Calculated properties

Compound	Symmetry	Theory	Result
cubic Ra₂LaPaO₆	Fm-3m	r²SCAN	energy of formation -3.48 eV/atom
hexagonal LiC₂	P6/mmm	PBE	density 2.53 g/cm³; cohesive energy 5.59 eV/atom; states at Fermi level 0.08 per eV per atom
tetragonal Ac₂ZnHfO₆	I4/m	HSE06	theoretical least direct gap 5.31 eV
monoclinic MnScO₃	P2₁/c	r²SCAN+U+rVV10	volume 10.4 Å³/atom